Simulation summary

According to HSE06, a (10-10) film of VMoSi (~12 Å thick, indexed on the ordered crystal's axes, outermost V replaced by Nb) has an electronic density of states near the Fermi level (within about 0.2 eV) of 0.527 states/eV per atom.
According to HISS, the (100) surface of YGeS (I4/mmm) (7.5 Å film) has an electronic density of states near the Fermi level (within about 0.2 eV) of 0.276 states/eV per atom.